| Formula | Case | Functional | Remark | Result |
|---|---|---|---|---|
| CH₂CHCH₂ adsorbed on Mo(111) | 1.2 nm² surface supercell | optB88-vdW//rev-vdW-DF2 | - | integral formation energy per adsorbate at 5.8 nm⁻², CH₄(g)/H₂(g) references 2.20 eV |
| layer of atomically adsorbed nitrogen on the (131) face of C54 TiSi₂ terminated by Si and Ti (indexed with a < b < c) | 1.11 nm² surface supercell | RPBE//rev-vdW-DF2 | not checked against measurements | adlayer formation energy per adsorbate at 0.9/nm², with gas-phase N₂ as the reference state -1.19 eV; adlayer formation energy per adsorbate at 3.6/nm², with gas-phase N₂ as the reference state -0.99 eV |